Computed values

Cs2KAs in #216 / r2SCAN+rVV10 / ΔHf: -0.46 eV per atom
GdCoSi in #129 / DFT (r2SCAN) / density: 7.71 g/cm^3 / ΔE vs. competing phases: -39 meV atom⁻¹ / cohesive energy: 5.14 eV per atom / DOS(EF): 0.53 per eV per atom
FeZrF6 in #2 / r2SCAN+U / calculated smallest valence-to-conduction band separation at the same k-point: 3.26 eV
(As2I4)(NH3) in #1 / rev-vdW-DF2 / ΔHf: -0.19 eV per atom